DFT results

optPBE-vdW run on NbCo3 in I4/mmm finished: orbital part of the moment on the most strongly magnetic element = 0.032 μ_B
DFT (LDA) run on CoCu2 in P-3m1, +1.5% biaxial strain in the (0001) plane finished: orbital part of the moment on the most strongly magnetic element = 0.081 μ_B
DFT (LDA) run on Mn2FeGa in P4/mmm finished: orbital part of the moment on the most strongly magnetic element = 0.052 μ_B
DFT-PBEsol run on CrAu3 in Pm-3m, +2% biaxial strain in the (001) plane, other dimensions held finished: orbital part of the moment on the most strongly magnetic element = -0.036 μ_B, total energy per atom referenced to zero strain = 12.15 meV/atom, mean in-plane stress σ_∥ (positive = tensile) = 5.784 GPa
DFT-r2SCAN run on D03 triiron aluminide, (111) biaxial strain, ε = -1% (remark: doubtful) finished: orbital part of the moment on the most strongly magnetic element = 0.051 μ_B, total energy per atom referenced to zero strain = 2.160 meV/atom, mean in-plane stress σ_∥ (positive = tensile) = -3.093 GPa
DFT (LDA) run on FeNi4Zn2Sn in P4/mmm (remark: not the ground state) finished: orbital part of the moment on the most strongly magnetic element = 0.096 μ_B, Poisson's ratio (Hill) = 0.402, speed of sound (longitudinal, polycrystalline) = 5.036 km s⁻¹, isotropic aggregate V_S = 2.036 km s⁻¹, elastic-constant Debye temperature T_D = 301.1 K
WC run on Mn3Ge in Pm-3m, uniaxial [001] strain of +1.5% finished: orbital part of the moment on the most strongly magnetic element = 0.022 μ_B, total energy per atom referenced to zero strain = 0.650 meV/atom, uniaxial stress σ (positive in tension) = 1.351 GPa
DFT (LDA) run on full-Heusler AlCo2Mn, (001) biaxial strain, ε = +0.75% finished: orbital part of the moment on the most strongly magnetic element = 0.026 μ_B
DFT-PBEsol run on CoRh3 in Pm-3m, uniaxial [110] strain of +1.5% finished: orbital part of the moment on the most strongly magnetic element = 0.087 μ_B, total energy per atom referenced to zero strain = 3.100 meV/atom, uniaxial stress σ (positive in tension) = 5.376 GPa
DFT (LDA) run on Mn2NiGe in P4/mmm finished: orbital part of the moment on the most strongly magnetic element = 0.024 μ_B
DFT (LDA) run on NiAs-type chromium monotelluride in P6_3/mmc finished: orbital part of the moment on the most strongly magnetic element = 0.007 μ_B
DFT-PBEsol run on PtFe2Mn in I-4m2 (remark: not the ground state) finished: orbital part of the moment on the most strongly magnetic element = 0.056 μ_B
DFT-PBEsol run on Ir2FeCr in Pmmm, (001) biaxial strain, ε = +1% (remark: doubtful) finished: orbital part of the moment on the most strongly magnetic element = 0.088 μ_B, total energy per atom referenced to zero strain = 5.127 meV/atom, mean in-plane stress σ_∥ (positive = tensile) = 6.483 GPa
DFT-PBEsol run on B2 FeCo in Pm-3m, +4.5% biaxial (110) strain at constant perpendicular cell length finished: orbital part of the moment on the most strongly magnetic element = 0.061 μ_B, total energy per atom referenced to zero strain = 62.02 meV/atom, mean in-plane stress σ_∥ (positive = tensile) = 18.22 GPa
DFT (LDA) run on Ga2Ni4FeMn in P4/mmm finished: orbital part of the moment on the most strongly magnetic element = 0.029 μ_B, Poisson's ratio (Hill) = 0.337, speed of sound (longitudinal, polycrystalline) = 5.833 km s⁻¹, isotropic aggregate V_S = 2.892 km s⁻¹, elastic-constant Debye temperature T_D = 434.3 K
DFT-r2SCAN run on Sc2FeCo3 in R-3m, -0.8% biaxial strain in the (0001) plane (remark: doubtful) finished: orbital part of the moment on the most strongly magnetic element = 0.038 μ_B, total energy per atom referenced to zero strain = 1.549 meV/atom, mean in-plane stress σ_∥ (positive = tensile) = -2.044 GPa
DFT (LDA) run on HfFeMnGe2 in I-4m2 finished: orbital part of the moment on the most strongly magnetic element = 0.030 μ_B, Poisson's ratio (Hill) = 0.348, speed of sound (longitudinal, polycrystalline) = 5.113 km s⁻¹, isotropic aggregate V_S = 2.467 km s⁻¹, elastic-constant Debye temperature T_D = 341.5 K
DFT-PBEsol run on TiMnCoGa in F-43m, -0.8% biaxial strain in the (001) plane finished: orbital part of the moment on the most strongly magnetic element = 0.044 μ_B, total energy per atom referenced to zero strain = 1.493 meV/atom, mean in-plane stress σ_∥ (positive = tensile) = -2.395 GPa
DFT-PBEsol run on NiCoFeMn in I-4m2, under 12 GPa finished: orbital part of the moment on the most strongly magnetic element = 0.040 μ_B
DFT-PBEsol run on VCo in Pm-3m, +3% uniaxial strain along [111], other dimensions held finished: orbital part of the moment on the most strongly magnetic element = 0.039 μ_B, total energy per atom referenced to zero strain = 10.98 meV/atom, uniaxial stress σ (positive in tension) = 9.862 GPa
DFT-r2SCAN run on tetramanganese nitride in Pm-3m, (110) biaxial strain, ε = -1.5% (remark: doubtful) finished: orbital part of the moment on the most strongly magnetic element = 0.001 μ_B, total energy per atom referenced to zero strain = 3.638 meV/atom, mean in-plane stress σ_∥ (positive = tensile) = -3.454 GPa
DFT-PBEsol run on MnHg3Se4 in P-43m, +0.5% biaxial strain in the (111) plane (remark: doubtful: the differences between the cells may be largely numerical noise or rounding) finished: orbital part of the moment on the most strongly magnetic element = 0.012 μ_B
DFT-r2SCAN run on BaCo2Si in P63/mmc, -3.6% biaxial strain in the (0001) plane, other dimensions held (remark: doubtful) finished: orbital part of the moment on the most strongly magnetic element = 0.046 μ_B, total energy per atom referenced to zero strain = 52.19 meV/atom, mean in-plane stress σ_∥ (positive = tensile) = -11.67 GPa
WC run on fct iron platinum, under 2 GPa finished: orbital part of the moment on the most strongly magnetic element = 0.079 μ_B